PBE+SOC predicts that WC-type CMo has a density of states within about 0.2 eV of the Fermi level of 0.221 states/eV per atom and a mean Fermi velocity of 5.428 10⁵ m/s.